Simulation summary

a single Sb adatom on Pd(100)
functional: PBEsol
energy change upon incorporation by exchange with a surface atom: 0.547 eV

single Ni atom adsorbed on the Cu(100) surface at a biaxial tensile strain of 1.5%
functional: r²SCAN+rVV10
energy change upon incorporation by exchange with a surface atom: -0.337 eV

a single In adatom on Fe(100)
functional: RPBE
energy change upon incorporation by exchange with a surface atom: 0.219 eV